First-principles data

Q: What does r2SCAN give for BeTe(001) contacted by Ni?
A: The interfacial energy is 1.34 J/m^2.